Calculated properties

CNAS (NbAl₃Ca₃Si₂O₁₄), tungsten-for-niobium substitution | r2SCAN with HSE06 band edges | ZPL position for hole capture by a center of charge 0 4.22 eV | Franck-Condon shift d_FC for capture of a hole by a center of charge 0 1.12 eV | mean energy of the phonons coupled to hole capture by a centre of charge 0 83 meV | HR factor S, lower limit (h⁺ capture, charge state 0) 13.6 | classical energy barrier for hole capture by multiphonon emission at charge 0 2.12 eV | free-to-bound emission peak (radiative hole capture, initial q = 0) 3.09 eV
SnBe₂GeAs₄ (I4̄, No. 82) | r²SCAN | Be c-axis RMS displacement at 298 K 0.093 angstrom | root mean square atomic displacement (Be, ⊥ c, 298 K) 0.095 angstrom | Sn c-axis RMS displacement at 298 K 0.083 angstrom | root mean square atomic displacement (Sn, ⊥ c, 298 K) 0.083 angstrom | Ge c-axis RMS displacement at 298 K 0.080 angstrom | root mean square atomic displacement (Ge, ⊥ c, 298 K) 0.081 angstrom
NiAuBi3 (P21/m) | r2SCAN+rVV10 | absolute value of eQV_zz/h at the gold nucleus 139 MHz | position of the highest-frequency peak in the gold NQR spectrum 69.4 MHz
NbCrNi6 (Pmm2) | r2SCAN+SOC | orbital moment μ_L of Cr for b-axis magnetisation 0.012 Bohr magnetons | orbital moment per Cr atom (M ∥ c) 0.002 Bohr magnetons
TiScN (Pnma, No. 62) | r²SCAN | absolute value of eQV_zz/h at the titanium nucleus 5.82 MHz | position of the highest-frequency peak in the titanium NQR spectrum 1.14 MHz | electric field gradient (EFG) V_zz at nitrogen nuclei -0.46 ×10²¹ V/m² | electric field gradient asymmetry η at the nitrogen nucleus 0.59 | absolute value of eQV_zz/h at the nitrogen nucleus 0.228 MHz | position of the highest-frequency peak in the nitrogen NQR spectrum 0.204 MHz
BaNiIrP2 (I-4m2) | r²SCAN | electric field gradient (EFG) V_zz at iridium nuclei 1.44 ×10²¹ V/m² | electric field gradient asymmetry η at the iridium nucleus 0.00 | absolute value of eQV_zz/h at the iridium nucleus 28.4 MHz | position of the highest-frequency peak in the iridium NQR spectrum 14.2 MHz
PtPd₉V₂ (P4/mmm, No. 123) | r2SCAN+SOC | orbital moment per V atom (M ∥ c) -0.009 Bohr magnetons | vanadium orbital moment m_orb for S ∥ a -0.002 Bohr magnetons
AlInMnS₄ (I4̄, No. 82) | r2SCAN+SOC | orbital magnetic moment of manganese with spins along [1 −0.01 −0.02] 0.004 Bohr magnetons | orbital magnetic moment of manganese with spins along [0.07 1 0.90] 0.005 Bohr magnetons
Zr₃Sr₂O₈ (C2/m, No. 12), nickel-for-zirconium substitution, site 4h at 0 0.26 0.5 | r2SCAN with HSE06 band edges (remark: further charges may be stable) | (-4/-3) transition level below the conduction band 0.08 eV
Sr2Ag3AuZn4 (P-4m2) | r²SCAN | absolute value of eQV_zz/h at the gold nucleus 259 MHz | position of the highest-frequency peak in the gold NQR spectrum 129 MHz
a-Nb₀.₆La₀.₄O₂.₁/GaN interface | r2SCAN with hybrid band edges (remark: a learned potential made the glass; this method missed its lab check) | VBO (barrier for holes) 0.94 eV
CuMg2IrO6 (P21/c) | r2SCAN+U | electric field gradient (EFG) V_zz at iridium nuclei 17.2 ×10²¹ V/m² | electric field gradient asymmetry η at the iridium nucleus 0.83 | absolute value of eQV_zz/h at the iridium nucleus 339 MHz | position of the highest-frequency peak in the iridium NQR spectrum 188 MHz
P4/mmm TiAlN2(001) [rock salt (100)] on I41md NbP(001) | r2SCAN+rVV10 (remark: the work of separation and contact potential missed their lab checks) | interfacial work of separation 1.92 J m⁻² | contact potential difference (CPD) -2.86 eV
Pd₂IrCr (P4/mmm, No. 123), recoil-free γ-ray resonance absorption by iridium-193 | r²SCAN | Mössbauer quadrupole splitting of iridium -0.53 mm/s | electric field gradient (EFG) V_zz at iridium nuclei -3.44 ×10²¹ V/m² | electric field gradient asymmetry η at the iridium nucleus 0.00
Hg2Ta2F11 (C2/c) | r2SCAN shifted to the HSE06 gap | real part of the complex refractive index at 589 nm 1.51
ZnCoSc₂ (Cmcm, No. 63) | r²SCAN | mean spins by Hirshfeld partitioning (Co) 1.33 μB
AuNiMn (Imm2, No. 44), recoil-free γ-ray resonance absorption by gold-197 | r²SCAN | Mössbauer quadrupole splitting of gold -1.29 mm/s | electric field gradient (EFG) V_zz at gold nuclei -11.5 ×10²¹ V/m² | electric field gradient asymmetry η at the gold nucleus 0.62
Mo3P (I-42m) | r²SCAN | colour coordinate C* (CIELAB) 3
NaSbP₂S₆ (P2₁, No. 4), free holes | HSE06+SOC | (PF/τ)_max (300 K) 8.7 ×10¹⁰ W/(m K² s) | (PF/τ)_max (600 K) 15 ×10¹⁰ W/(m K² s) | (PF/τ)_max (900 K) 18 ×10¹⁰ W/(m K² s)
Sr2CaPt7B2 (R-3m) | r²SCAN | electric field gradient (EFG) V_zz at boron nuclei -0.21 ×10²¹ V/m² | absolute value of eQV_zz/h at the boron nucleus 0.208 MHz | position of the highest-frequency peak in the boron NQR spectrum 0.104 MHz
Au₂RuZr (P4/mmm, No. 123), recoil-free γ-ray resonance absorption by gold-197 | r²SCAN | Mössbauer quadrupole splitting of gold 1.50 mm/s | electric field gradient (EFG) V_zz at gold nuclei 14.0 ×10²¹ V/m² | electric field gradient asymmetry η at the gold nucleus 0.23
GaZn₂PN₄ (I4̄, No. 82), gallium self-interstitial, in equilibrium with the phases into which the crystal would decompose | r2SCAN with HSE06 band edges | defect formation energy E^f for a mid-gap Fermi level 5.50 eV
Co2FeO4 (P4122) | r2SCAN+U | mean Bader basin volume V_Bader of Co 9.1 Å3 | mean Bader basin volume V_Bader of Fe 7.5 Å3 | mean Bader basin volume V_Bader of O 11.2 Å3
BeO (F-43m) | r²SCAN | powder d_eff 0.18 pm/V | largest second-harmonic generation d coefficient for all-parallel polarisations 0.24 pm/V | Miller coefficient 0.023 pm/V